compound, theory, remark, activation barrier from the separately adsorbed reactants [eV]
reaction C2H5* + O* → C2H4* + OH* on the Mo(110) surface, RPBE//rev-vdW-DF2, -, 1.32
the reaction Ru(CH2CHCHCH2)(CO)3* + O* → Ru(CO)3* + CH2CHCHCH2O* on Ru(0001), RPBE//rev-vdW-DF2, "the saddle is only one stage's, and another may be higher; a much lower path may exist; DFT didn't follow the whole path", 2.63
reaction CH3CNCH* + O* → CH2CNCH* + OH* on the Ir(111) surface, r2SCAN+rVV10//rev-vdW-DF2, the same calculation in rev-vdW-DF2 missed its lab check, 1.15
reaction RhF6* + Zn* → RhF5* + ZnF* on the Rh(111) surface, optB88-vdW//rev-vdW-DF2, "the same calculation in rev-vdW-DF2 missed its lab check; the path may rise further; a lower minimum lies just before the saddle; only an estimate, as no saddle converged; the top lies below the separated reactants or products", -0.15